Simulation summary

RbBaBO3 (C2/m) / DFT (r2SCAN) / average Rb-site bond length (6 nearest neighbors) 2.774 Å